First-principles data

With LDA, we obtain for BiSbSTe2 (R3m) a me* of 0.25 m_e.

Calculations on Ge substituting for Sn in Zr2CSn MAX phase (P63/mmc) (25% Ge) with LDA (VWN) yield a density of states within about 0.4 eV of the Fermi energy of 0.381 states/eV per atom.

Calculations on the (100) surface of MnPBr (Pca21) (8.8 Å film) with PBE (remark: not the ground state) yield a largest atomic spin magnetic moment of 3.541 μ_B.

Calculations on a neutral vacancy on the Mo sublattice (site 2 of 2) in molybdenum phosphide (MoP) (P6_3/mmc) (32-atom supercell) with PBEsol yield a density of states within about 0.4 eV of the Fermi energy of 0.418 states/eV per atom.